Simulation summary

DFT-PBEsol run on Mg3SnTe4 (I-42m) finished: elastic tensor component C11 = 39.61 GPa, elastic tensor component C12 = 30.43 GPa, elastic tensor component C13 = 30.24 GPa, elastic tensor component C33 = 38.88 GPa, elastic tensor component C44 = -2.64 GPa